According to r2SCAN, a Ga atom (bonded to 4 O; to 5 O without the defect; 2.43 Å from the defect) at interstitial H (charge -1; as a hydroxyl; nearest metals Ga at 2.4 Å, In at 2.5 Å, In at 2.6 Å, In at 2.6 Å and In at 2.9 Å) in amorphous In-Ga oxide (In:Ga = 2:1) (remark: not checked against measurements; a learned potential made the glass; it may ionize in a larger cell; metals trap two of the electrons, and in HSE06 such forms are almost never as stable as charge +1; without the cell's charged background, about 0.2 eV higher per unit of positive charge; with the core hole its sign may differ) has an initial-state Ga 1s binding-energy shift (relative to its element's mean in the defect-free film) of 0.29 eV and an initial-state Ga 1s binding-energy shift (relative to the same atom without the defect) of -0.23 eV.
According to r2SCAN, a Ga atom (neighbours O at 1.84, 1.90 and 1.94 Å; H at 1.53 Å; nearest metal Ga at 3.02 Å; 1.53 Å from the defect) at an O vacancy holding one H (charge -1; as H on metal; the missing O was bonded to 3 Ga; nearest metals Ga at 1.6 Å, In at 2.2 Å, Ga at 2.3 Å, Ga at 2.9 Å and Ga at 3.4 Å) in amorphous In-Ga oxide (In:Ga = 1:2) (remark: not checked against measurements; a learned potential made the glass; metals trap two of the electrons, and in HSE06 such forms are almost never as stable as charge +1; without the cell's charged background, about 0.2 eV higher per unit of positive charge; with the core hole its sign may differ) has an initial-state Ga 1s binding-energy shift (relative to its element's mean in the defect-free film) of -0.13 eV and an initial-state Ga 1s binding-energy shift (relative to the same atom without the defect) of -0.51 eV.
According to r2SCAN, a Ga atom (bonded to 4 O and 1 H; to 4 O without the defect; 1.82 Å from the defect) at an O vacancy with two H 3.9 and 4.1 Å away (charge 0; as two H on metals; the missing O was bonded to 3 Ga; the metals nearest to the vacant site are Ga at 2.1 Å, Ga at 2.1 Å, Ga at 2.8 Å, Ga at 2.9 Å and Ga at 2.9 Å) in amorphous InGaO_x (In/Ga = 1/5) (remark: not checked against measurements; a learned potential made the glass; includes a lasting rearrangement of the glass; with the core hole its sign may differ) has an initial-state Ga 1s binding-energy shift (relative to its element's mean in the defect-free film) of 0.09 eV and an initial-state Ga 1s binding-energy shift (relative to the same atom without the defect) of -0.29 eV.
According to r2SCAN, a Ga atom (bonded to 4 O; to 5 O without the defect; 3.90 Å from the defect) at an O vacancy (charge 0; the missing O was bonded to 2 Ga and 1 Zn; nearest metals Ga at 1.5 Å, Ga at 1.7 Å, Ga at 3.5 Å, Ga at 3.6 Å and Zn at 3.6 Å) in amorphous GaZnO_x (Ga/Zn = 1/1) (remark: not checked against measurements; a learned potential made the glass; includes a lasting rearrangement of the glass; with the core hole its sign may differ) has an initial-state Ga 1s binding-energy shift (relative to its element's mean in the defect-free film) of 0.18 eV and an initial-state Ga 1s binding-energy shift (relative to the same atom without the defect) of 0.17 eV.
At the r2SCAN level, a Ga atom (bonded to 6 O; 3.75 Å from the defect) at an O vacancy holding one H (charge -1; as H on metal; the missing O was bonded to 3 Ga; nearest metals Ga at 1.7 Å, Ga at 1.9 Å, Ga at 2.1 Å, Ga at 3.1 Å and Ga at 3.3 Å) in glassy Ga2O3 (remark: not checked against measurements; a learned potential made the glass; metals trap two of the electrons; includes a lasting rearrangement of the glass; without the cell's charged background, about 0.2 eV higher per unit of positive charge; with the core hole its sign may differ) shows an initial-state Ga 1s binding-energy shift (relative to its element's mean in the defect-free film) of -0.15 eV and an initial-state Ga 1s binding-energy shift (relative to the same atom without the defect) of 0.20 eV.
According to r2SCAN, a Ga atom (with a share of the trapped electrons; neighbours O at 1.89, 1.91 and 1.94 Å; nearest metal Ga at 2.72 Å; 1.71 Å from the defect) at an O vacancy (charge 0; the missing O was bonded to 2 Ga and 1 Zn; nearest metals Ga at 1.5 Å, Ga at 1.7 Å, Zn at 2.6 Å, Zn at 3.2 Å and Ga at 3.6 Å) in amorphous Ga-Zn oxide (Ga:Zn = 2:1) (remark: not checked against measurements; a learned potential made the glass; with the core hole its sign may differ) has an initial-state Ga 1s binding-energy shift (relative to its element's mean in the defect-free film) of 0.52 eV and an initial-state Ga 1s binding-energy shift (relative to the same atom without the defect) of 0.18 eV.
According to r2SCAN, a Ga atom (bonded to 4 O; 3.47 Å from the defect) at an O vacancy (charge 0; the missing O was bonded to 2 Ga and 1 Zn; nearest metals Zn at 1.5 Å, Ga at 1.9 Å, Ga at 2.4 Å, Ga at 2.9 Å and Zn at 3.2 Å) in amorphous GaZnO_x (Ga/Zn = 1/2) (remark: not checked against measurements; a learned potential made the glass; includes a lasting rearrangement of the glass; with the core hole its sign may differ) has an initial-state Ga 1s binding-energy shift (relative to its element's mean in the defect-free film) of 0.08 eV and an initial-state Ga 1s binding-energy shift (relative to the same atom without the defect) of 0.12 eV.
According to r2SCAN, a Ga atom (bonded to 4 O; 3.66 Å from the defect) at an O vacancy holding one H (charge +1; as H on metal; the missing O was bonded to 3 Ga; nearest metals Ga at 1.7 Å, Ga at 2.0 Å, Ga at 2.3 Å, Ga at 3.3 Å and In at 3.5 Å) in amorphous InGaO_x (In/Ga = 1/1) (remark: not checked against measurements; a learned potential made the glass; without the cell's charged background, about 0.2 eV higher per unit of positive charge; with the core hole its sign may differ) has an initial-state Ga 1s binding-energy shift (relative to its element's mean in the defect-free film) of 0.31 eV and an initial-state Ga 1s binding-energy shift (relative to the same atom without the defect) of -0.01 eV.
According to r2SCAN, a Ga atom (neighbours O at 1.80, 1.86, 1.86 and 1.87 Å; nearest metal Ga at 3.11 Å; 2.56 Å from the defect) at an O vacancy (charge +2; the missing O was bonded to 1 In and 2 Ga; nearest metals Ga at 2.6 Å, In at 2.6 Å, Ga at 2.8 Å, Ga at 3.0 Å and Ga at 3.2 Å) in In-Ga-Zn oxide (amorphous, 1:4:1 metal atomic ratio) (remark: not checked against measurements; a learned potential made the glass; without the cell's charged background, about 0.2 eV higher per unit of positive charge; with the core hole its sign may differ) has an initial-state Ga 1s binding-energy shift (relative to its element's mean in the defect-free film) of 0.08 eV and an initial-state Ga 1s binding-energy shift (relative to the same atom without the defect) of 0.42 eV.
At the r2SCAN level, a Ga atom (bonded to 4 O; 2.88 Å from the defect) at interstitial H (charge -1; as H on metal; nearest metals Ga at 1.6 Å, Ga at 1.6 Å, Ga at 2.9 Å, Ga at 3.0 Å and Ga at 3.3 Å) in amorphous GaZnO_x (Ga/Zn = 5/1) (remark: not checked against measurements; a learned potential made the glass; usually not the lowest form at this charge; without the cell's charged background, about 0.2 eV higher per unit of positive charge; with the core hole its sign may differ) shows an initial-state Ga 1s binding-energy shift (relative to its element's mean in the defect-free film) of 0.06 eV and an initial-state Ga 1s binding-energy shift (relative to the same atom without the defect) of -0.13 eV.
At the r2SCAN level, a Ga atom (bonded to 4 O; 3.34 Å from the defect) at interstitial H (charge +1; as a hydroxyl; nearest metals Ga at 2.5 Å, Ga at 2.6 Å, Ga at 2.6 Å, Zn at 2.7 Å and In at 2.8 Å) in amorphous In-Ga-Zn oxide (In:Ga:Zn = 2:3:1) (remark: not checked against measurements; a learned potential made the glass; without the cell's charged background, about 0.2 eV higher per unit of positive charge; with the core hole its sign may differ) shows an initial-state Ga 1s binding-energy shift (relative to its element's mean in the defect-free film) of 0.15 eV and an initial-state Ga 1s binding-energy shift (relative to the same atom without the defect) of 0.08 eV.
According to r2SCAN, a Ga atom (neighbours O at 1.81, 1.84 and 1.85 Å; H at 1.69 Å; nearest metal Zn at 2.87 Å; 1.69 Å from the defect) at an O vacancy with one H 3.4 Å away (charge -1; as H on metal; the missing O was bonded to 1 Ga and 3 Zn; the metals nearest to the vacant site are Zn at 1.5 Å, Ga at 1.6 Å, Zn at 2.8 Å, Zn at 3.3 Å and Zn at 3.4 Å) in In-Ga-Zn oxide (amorphous, 1:1:2 metal atomic ratio) (remark: not checked against measurements; a learned potential made the glass; metals trap two of the electrons, and in HSE06 such forms are almost never as stable as charge +1; without the cell's charged background, about 0.2 eV higher per unit of positive charge; with the core hole its sign may differ) has an initial-state Ga 1s binding-energy shift (relative to its element's mean in the defect-free film) of 0.62 eV and an initial-state Ga 1s binding-energy shift (relative to the same atom without the defect) of 0.78 eV.